Computed values

| Formula | System | Theory | Remark | Energy of the transition state less that on the clean surface, both relative to the gas [eV] |
|---|---|---|---|---|
| elementary step Rh(CH2CHCH2)(CO)2* → Rh(CO)2* + CH2CHCH2* on Rh(211) in the presence of 1.9 preadsorbed CH2CHCH2 per nm² | lateral cell area: 1.07 nm² | optB88-vdW//rev-vdW-DF2 | the same calculation in rev-vdW-DF2 missed its lab check on clean surfaces' barriers; the layer rearranges into a higher form than its reference, and a lower one may exist; the clean surface was searched harder than the layer; the clean surface's value is doubtful | 0.78 |
| elementary step CH3OH(ad) → CH2OH(ad) + H(ad) on acac-modified Ru(0001) (ligand density 2.5 nm⁻²) | 1.59 nm² cell, acac: acetylacetonate | optB88-vdW//rev-vdW-DF2 | the same calculation in rev-vdW-DF2 missed its lab check on clean surfaces' barriers; the barrier may be too high, as the path starts above the reactants' lowest state; the clean surface's cell may differ in width | 0.18 |
| the reaction MoCp(CO)2(NO)* → MoCp(CO)2* + NO* on Mo(321) precovered with 6.6 CO per nm² | 1.67 nm² cell | rev-vdW-DF2 | this method missed its lab check on clean surfaces' barriers; the saddle has no imaginary mode on a rigid slab; the layer rearranges into a higher form than its reference, and a lower one may exist; the clean surface's value is doubtful | 1.60 |
| reaction SiH3CH3* → CH3* + SiH3* on Si-terminated MnP-type RhSi(011) (axes b < a < c) precovered with 4.4 CH2CHCH2 per nm² | lateral cell area: 1.58 nm² | r2SCAN+rVV10//rev-vdW-DF2 | the same calculation in rev-vdW-DF2 missed its lab check on clean surfaces' barriers; the barrier may be too high, as the path starts above the reactants' lowest state; the layer rearranges into a higher form than its reference, and a lower one may exist; it binds differently on the clean surface | 2.48 |
| reaction Cu(hfac)(cod)* → Cu(cyclo[CH2CH2CHCHCH2CHCHCH])(hfac)* + H* on Al-terminated θ-CuAl2(001) precovered with 13.7 H per nm² | 1.83 nm² cell, cod: 1,5-cyclooctadiene, hfac: hexafluoroacetylacetonate | r2SCAN+rVV10//rev-vdW-DF2 | the same calculation in rev-vdW-DF2 missed its lab check on clean surfaces' barriers; the surface itself rearranges; the layer rearranges into a higher form than its reference, and a lower one may exist; may include a further rebuilding of the surface; it binds differently on the clean surface | 0.39 |
| HCOOH* dissociation to COOH* + H* on CO/Ir(211) with 9.1 CO species/nm² | lateral cell area: 1.09 nm² | RPBE//rev-vdW-DF2 | the clean surface's value is doubtful | 1.71 |
| reaction Ni(Me-amd)2* → Ni(CH3NC(CH3)NCH2)(Me-amd)* + H* on Al/Ni-terminated NiAl(110) precovered with 11.0 H per nm² | 1.64 nm² cell, Me-amd: N,N'-dimethylacetamidinate | RPBE//rev-vdW-DF2 | the clean surface was searched harder than the layer | 0.91 |